With r2SCAN, we obtain for K2H2SeS (P1) (remark: doubtful) a hole effective mass (harmonic mean over directions) of 3.629 m₀.
With r2SCAN, we obtain for BaFeIO₆ (P312, #149) (remark: not the ground state; doubtful) a hole effective mass (harmonic mean over directions) of 4.283 m₀.
With r2SCAN+SOC, we obtain for Bi₄Cs₄HgRb₄Zn (C2/m, #12) a hole effective mass (harmonic mean over directions) of 1.341 m₀ and a ΔE_mix vs. R3̄m Cs₂Rb₂HgBi₂ and R3̄m Cs₂Rb₂ZnBi₂ of 0.488 meV atom⁻¹.
With optB86b-vdW, we obtain for Cd₄MgSe₂Te₃ (R3m, #160) a hole effective mass (harmonic mean over directions) of 0.186 m₀.
With BLYP+D3, we obtain for a sheet of AlPS4 (C2/m) (2 layers) a hole effective mass (harmonic mean over directions) of 1.064 m₀.
With optB88-vdW, we obtain for AgCl₆Cs₂Ir (Fm3̄m, #225) a hole effective mass (harmonic mean over directions) of 2.699 m₀.
With LDA, we obtain for AgCuHgS₄Si (I4̄, #82) (remark: doubtful: the gap is so narrow that the bands may be inverted) a hole effective mass (harmonic mean over directions) of 0.229 m₀.
Calculations on MgCd3Te4 (P-43m) with PBEsol+D3(BJ) yield a hole effective mass (harmonic mean over directions) of 0.225 m₀, a Hill-averaged shear modulus G_H of 12.00 GPa, a Young's modulus E in the Hill approximation of 32.99 GPa, a C11 of 53.38 GPa, a C12 of 39.18 GPa and a C44 of 17.05 GPa.
With PBEsol, we obtain for Al₅P₄Sb (Imm2, #44) a hole effective mass (harmonic mean over directions) of 0.338 m₀, a Hill-averaged shear modulus G_H of 41.47 GPa, a Young's modulus E in the Hill approximation of 105.7 GPa, a highest zone-center phonon frequency of the computed cell of 436.9 1/cm, a VRH Poisson's ratio of 0.275 and a Vickers hardness H_V from an empirical formula of 6.261 GPa.
Calculations on MoSSe (Pnnm, #58) with LDA yield a hole effective mass (harmonic mean over directions) of 0.885 m₀.
With r2SCAN+rVV10, we obtain for a sheet of GeI2 (P63mc) (2 layers) a hole effective mass (harmonic mean over directions) of 1.018 m₀.
Calculations on BaGaLiP₂ (C2/m, #12) with GAM yield a hole effective mass (harmonic mean over directions) of 0.370 m₀.